Calculated properties

crystal & space group & functional & shear modulus [GPa] & Young's modulus [GPa] \\
\hline
trigonal NaSc2Ti4Nb4N11 & P-3m1, trigonal & r2SCAN meta-GGA & 157 & 387 \\
Ge3I4Br2 & P-3m1 & r2SCAN+rVV10 & 10 & 25 \\